Simulation summary

According to HSE06, the (110) face of Ag2AlAsSe4 (I-4, #82) (AgAlSe2 termination above Se, from the bulk band edges) has an E_vac − E_CBM of 4.05 eV.
According to HSE06, the (111) face of antifluorite dimagnesium carbide (Mg termination above C, from the bulk band edges) has an E_vac − E_CBM of 1.84 eV.